{"compound": "monoclinic HfO2(-111) hydroxylated to 2.3 bridged and 2.3 terminal OH groups/nm²", "system": "Hf atom (in C9H17HfN2; bonded to 2 N and 5 C, and to 2 O of the surface) of the adsorbed product of the step O-H* + HfCp(NMe2)3 → O-Hf(C5H5)(NMe2)2* + HNMe2, surface coverage 0.76 nm⁻²", "method": "r2SCAN ΔSCF on r2SCAN+rVV10 geometries", "remark": "its lab check passed, but had no case like this; the product may have lower forms; less sure for a transition metal in a compound", "Hf 4f7/2 chemical shift referenced to the substrate's own Hf 4f7/2 line [eV]": -0.27, "initial-state contribution to the substrate-referenced hafnium 4f7/2 binding-energy shift [eV]": -0.11, "Hf 4f7/2 XPS shift due to final-state effects, measured from the substrate's own peak [eV]": -0.16}